Compound & Space group & Functional & Root mean square Fermi velocity [10⁵ m/s] & Plasma frequency ω_p along a [eV] & Intraband plasma frequency for b-axis polarisation [eV] & ħω_p,c [eV] \\
\hline
FeIr3 & Pm-3m, cubic & r²SCAN & 3.77 & 5.08 & 5.08 & 5.08 \\